Simulation summary

crystal & space group & case & theory & remark & result & expt. \\
\hline
B2 PdCu & Pm-3m & - & DFT-PBEsol & doubtful & mean density of states in a window of roughly ±0.2 eV centred on E$_{F}$ 0.715 states/eV per atom & - \\
ordered Ge$_{0.2}$Si$_{0.8}$C & R3m, No. 160 & - & DFT-PBE & - & effective mass of electrons 0.38 mₑ & - \\
ZnMgGe$_{2}$O$_{6}$ & R3, No. 146 & -2.4% axial strain in the [11$\bar{2}$0] direction & DFT-PBEsol & doubtful & directional harmonic mean hole mass ⟨1/m$_{h}$*⟩⁻¹ 2.153 mₑ & - \\
6R-tantalum disulfide & - & initialized in form 2 of R3m & DFT (LDA) & doubtful: it includes the strain energy of another functional's geometry & energy relative to the 2H phase 3.21 meV/atom & - \\
L12 PtNi$_{3}$ & Pm$\bar{3}$m, No. 221 & - & DFT-PBE & - & D$_{calc}$ 12.61 g/cc; average nearest-neighbor distance ⟨d$_{NN}$⟩ 2.585 angstrom; cell length a 3.656 angstrom; mean distance d$_{avg}$ of the 12 nearest atoms from the Pt site 2.585 angstrom & a = 3.65 Å (L1_2) \\
KAlTe$_{2}$ (potassium aluminum telluride) & P3m1, No. 156 & - & SevenNet-0 (machine-learned potential) & - & elastic tensor component C$_{44}$ 1.12 GPa; Poisson's ratio (Voigt–Reuss–Hill average) 0.396 & - \\
Hf$_{3}$Nb$_{5}$N$_{8}$ (hafnium niobium nitride) & Fmm2, No. 42 & +3% (001) biaxial strain & DFT-PBEsol & - & volume 11.2 Å^3/atom & - \\
InPO4 & P3121 & - & DFT-r2SCAN & - & effective mass of electrons 0.49 mₑ & - \\